Simulation summary

Crystal & Space group & System & Functional & Result \\
\hline
Ag2Pd3Zn & P4/mmm & - & r2SCAN+SOC & formation energy from the elements -0.28 eV/atom \\
β-SrBr2 & Fm-3m & - & PET-OMAD-S (machine-learned potential) & K$_0$ 30 GPa \\
PbLa2SnO6 & R3 & - & r2SCAN & lowest ω$_{opt}$(Γ) (< 0 if imaginary) 85.16 cm^-1; mean clamped-ion dielectric constant 4.736; mean long-wavelength refractive index 2.176; optical birefringence (extraordinary minus ordinary) -0.057 \\
Sr-Ta-Pt compound SrTa$_2$Pt$_2$ & I4/mmm, no. 139 & - & MS2 & DOS within ~0.2 eV of E$_F$ 0.714 states/eV per atom \\
BaCu$_2$As$_2$ (barium copper arsenide) & P4/nmm, no. 129 & sheared by +3.6% between the [001] and [100] axes & PBEsol & lowest ω$_{opt}$(Γ) (< 0 if imaginary) 51.98 cm^-1 \\
Hf-Ti-Mo-Zn compound HfTiMoZn & F$\bar{4}$3m, no. 216 & - & r2SCAN+rVV10 & formation energy from the elements -0.13 eV/atom \\
AgIn$_2$AsS$_2$ & I$\bar{4}$m2, no. 119 & at 1 GPa & r2SCAN & a-axis length 4.149 Å; lattice parameter c 17.77 Å; crystallographic density D$_x$ 5.175 g/cm³; mean NN distance 2.529 Å \\
Ba2TaS2Se2 & I4/mmm & - & LDA & calculated bandgap energy 0.00 eV \\
Ag5Sn & R32 & - & r2SCAN-L & mean atomic volume 18.7 Å^3/atom \\
BiSb$_3$O$_8$ & C2, no. 5 & +1% equibiaxial strain in (001) & r2SCAN & maximum distance from O to its first-shell neighbors 2.209 Å; perpendicular strain ε$_⊥$ along the (001) normal -0.808 % \\
ZrInSe (zirconium indium selenide) & P4/nmm, no. 129 & - & PBEsol & DOS within ~0.2 eV of E$_F$ 0.514 states/eV per atom; unscreened plasma energy averaged over polarisation directions 4.264 eV; in-plane Drude plasma frequency 5.029 eV; c-axis Drude plasma frequency 1.992 eV; ρ$_{0λ}$ averaged over transport directions 16.72 10⁻¹⁶ Ω m²; ρλ perpendicular to the c-axis 12.93 10⁻¹⁶ Ω m² \\
CdAlBiSe & R3m & - & r2SCAN & G$_H$ 20.93 GPa; Young's modulus E in the Hill approximation 54.66 GPa; second-order elastic constant C$_{11}$ 78.83 GPa; second-order elastic constant C$_{12}$ 31.83 GPa; second-order elastic constant C$_{13}$ 27.79 GPa; second-order elastic constant C$_{33}$ 89.34 GPa \\